LDA gives Ba,Mo-codoped polar orthorhombic ZrO2 (Pca2₁) with 3.12% Ba and 3.12% Mo on the cation sites (stress-free, one quasi-random Zr30BaMoO64 cell) (remark: not checked against measurements) a mean high-frequency relative permittivity of 5.64.